{"compound": "LaSb3Te6", "space_group": "P21/m", "method": "r2SCAN+rVV10", "elastic constant C11 [GPa]": 57.0, "elastic constant C12 [GPa]": 20.5, "elastic constant C13 [GPa]": 16.6, "elastic constant C22 [GPa]": 64.8, "elastic constant C23 [GPa]": 15.3, "elastic constant C33 [GPa]": 39.8}